formula  system  functional  remark  log10 of the uptake rate on Ru(0001) over that on SiOCH (150 °C)
bare Ru(0001) vs. methylated a-SiO2 as a SiOCH model (2.8 nm⁻² Si-CH3, 1.4 nm⁻² OH)  initial uptake of tricarbonyl(trimethylenemethane)ruthenium after the inhibitor 1,2,4-triazole (100 Pa; a layer with a one-molecule gap in each cell wherever it stays), p_precursor = 10 Pa  transition-state theory on optB88-vdW//r2SCAN+rVV10 (no better than guessing on published processes)  r2SCAN+rVV10 missed its lab check on sticking probabilities; first steps on ideal surfaces, not a film's selectivity; one patch of a glass that a learned potential made; the slab may have a lower form; this approach missed its lab check on selectivity; uptake on Ru(0001) is rough; uptake on SiOCH may be too low  8.2